First-principles data

- a-Sb-Te-As (31 at.% Te and 13 at.% As, balance Sb): r²SCAN with HSE06's shift (remark: a learned potential made the glass; this method failed a lab check: Tauc gap, between like materials) calculated Tauc gap 0.274 eV
- a-SiON (39.9 at.% Si, 20.4 at.% O and 39.6 at.% N): r²SCAN with HSE06's shift (remark: a learned potential made the glass) calculated Tauc gap 4.95 eV, refractive index at 633 nm 1.874
- amorphous hafnium scandium aluminum oxide (Sc/(Hf+Sc+Al) = 0.22, Al/(Hf+Sc+Al) = 0.1): r²SCAN with HSE06's shift (remark: a learned potential made the glass) calculated Tauc gap 5.52 eV, refractive index at 633 nm 2.057
- amorphous silicon aluminum boron calcium oxide (Al/(Si+Al+B+Ca) = 0.17, B/(Si+Al+B+Ca) = 0.17, Ca/(Si+Al+B+Ca) = 0.17): r²SCAN with HSE06's shift (remark: a learned potential made the glass) calculated Tauc gap 6.89 eV, refractive index at 633 nm 1.555
- a-Ge-S-Si (42 at.% S and 8 at.% Si, balance Ge): r²SCAN with HSE06's shift (remark: a learned potential made the glass; this method failed a lab check: Tauc gap, between like materials) calculated Tauc gap 0.729 eV
- amorphous hafnium lutetium oxide (Lu/(Hf+Lu) = 0.38): r²SCAN with HSE06's shift (remark: a learned potential made the glass) calculated Tauc gap 5.41 eV, refractive index at 633 nm 2.048
- amorphous lanthanum silicon hafnium oxide (Si/(La+Si+Hf) = 0.17, Hf/(La+Si+Hf) = 0.1): r²SCAN with HSE06's shift (remark: a learned potential made the glass) calculated Tauc gap 5.43 eV, refractive index at 633 nm 1.986
- a-As₅Te₃Se₂: r²SCAN with HSE06's shift (remark: a learned potential made the glass; this method failed a lab check: Tauc gap, between like materials) calculated Tauc gap 0.907 eV
- amorphous zirconium titanium niobium oxide (Ti/(Zr+Ti+Nb) = 0.35, Nb/(Zr+Ti+Nb) = 0.15): r²SCAN with HSE06's shift (remark: a learned potential made the glass) calculated Tauc gap 4.25 eV, refractive index at 633 nm 2.249
- amorphous lead bismuth niobium tungsten oxide (Bi/(Pb+Bi+Nb+W) = 0.28, Nb/(Pb+Bi+Nb+W) = 0.12, W/(Pb+Bi+Nb+W) = 0.1): r²SCAN with HSE06's shift (remark: a learned potential made the glass) calculated Tauc gap 3.12 eV, refractive index at 633 nm 2.178
- amorphous gallium tungsten oxide (Ga₀.₉₅W₀.₀₅O₁.₅₇₅): r²SCAN with HSE06's shift (remark: a learned potential made the glass) calculated Tauc gap 3.80 eV, refractive index at 633 nm 1.899
- amorphous Si63Al27B10 oxynitride with 58% N: r²SCAN with HSE06's shift (remark: a learned potential made the glass) calculated Tauc gap 5.05 eV, refractive index at 633 nm 1.843
- a-Sb-S-Se (27 at.% S and 24 at.% Se, balance Sb): r²SCAN with HSE06's shift (remark: a learned potential made the glass; this method failed a lab check: Tauc gap, between like materials) calculated Tauc gap 1.16 eV
- amorphous hafnium titanium magnesium oxide (Ti/(Hf+Ti+Mg) = 0.23, Mg/(Hf+Ti+Mg) = 0.2): r²SCAN with HSE06's shift (remark: a learned potential made the glass) calculated Tauc gap 4.56 eV, refractive index at 633 nm 2.098
- amorphous B62Al30Zn8 oxide: r²SCAN with HSE06's shift (remark: a learned potential made the glass) calculated Tauc gap 6.25 eV, refractive index at 633 nm 1.548
- a-Se-Sb-Ge (35 at.% Sb and 8 at.% Ge, balance Se): r²SCAN with HSE06's shift (remark: a learned potential made the glass; this method failed a lab check: Tauc gap, between like materials) calculated Tauc gap 1.18 eV
- a-SiAlYON (17.2 at.% Si, 14 at.% Al, 7.8 at.% Y, 48.8 at.% O and 12.2 at.% N): r²SCAN with HSE06's shift (remark: a learned potential made the glass) calculated Tauc gap 5.15 eV, refractive index at 633 nm 1.773
- amorphous aluminum titanium strontium oxide (Ti/(Al+Ti+Sr) = 0.26, Sr/(Al+Ti+Sr) = 0.12): r²SCAN with HSE06's shift (remark: a learned potential made the glass) calculated Tauc gap 4.50 eV, refractive index at 633 nm 1.878
- a-Te-Ge-In (23 at.% Ge and 10 at.% In, balance Te): r²SCAN with HSE06's shift (remark: a learned potential made the glass; this method failed a lab check: Tauc gap, between like materials) calculated Tauc gap 0.546 eV
- a-Se-Te-Ge-P (34 at.% Te, 16 at.% Ge and 15 at.% P, balance Se): r²SCAN with HSE06's shift (remark: a learned potential made the glass; this method failed a lab check: Tauc gap, between like materials) calculated Tauc gap 0.931 eV
- a-S-Si-Se (31 at.% Si and 26 at.% Se, balance S): r²SCAN with HSE06's shift (remark: a learned potential made the glass; this method failed a lab check: Tauc gap, between like materials) calculated Tauc gap 3.01 eV
- amorphous niobium lanthanum oxide (Nb₀.₈₁La₀.₁₉O₂.₃₁): r²SCAN with HSE06's shift (remark: a learned potential made the glass) calculated Tauc gap 4.35 eV
- a-SiMgON (24.4 at.% Si, 15.6 at.% Mg, 51 at.% O and 9 at.% N): r²SCAN with HSE06's shift (remark: a learned potential made the glass) calculated Tauc gap 5.57 eV, refractive index at 633 nm 1.641
- amorphous lead barium bismuth oxide (Ba/(Pb+Ba+Bi) = 0.45, Bi/(Pb+Ba+Bi) = 0.05): r²SCAN with HSE06's shift (remark: a learned potential made the glass) calculated Tauc gap 2.51 eV, refractive index at 633 nm 2.223